First-principles data

a-InGaZnO₄ obtained at a quenching rate of 270 K ps⁻¹, O atom (of a hydroxyl; neighbours Ga at 1.89 Å (which has 5 O), In at 2.27 Å (6 O), Ga at 2.31 Å (5 O); H at 1.002 Å; 1.0 Å from the defect) at interstitial H (charge +1; as a hydroxyl; nearest metals Ga at 2.5 Å, Ga at 2.6 Å, Ga at 2.7 Å, In at 2.8 Å and Zn at 2.8 Å) by r²SCAN with a full core hole (remark: such values missed their lab check; a learned potential made the glass) => shift in the O K-edge absorption threshold with respect to the same atom without the defect 1.57 eV, O K-edge absorption centroid shift relative to the same atom without the defect 0.83 eV